Simulation summary

With r²SCAN+rVV10, we obtain for KCdAs [P4/nmm] a ΔH_f of -0.56 eV per atom.